With r2SCAN+D3(BJ), we obtain for neutral N_i in AuSi3Sr (space group No. 107) ((001) biaxial strain ε = +0.75% (indexed on the ordered crystal's axes), 25 atoms per cell) a N(E) within ~0.4 eV of E_F of 0.256 states/eV per atom.
Calculations on neutral V_Sc in α-HO2Sc (space group No. 62) (32-atom host supercell) with DFT-PBE yield an average displacement of first-nearest-neighbor atoms away from the defect site of 0.322 Å and a largest displacement of a host atom of 0.745 Å.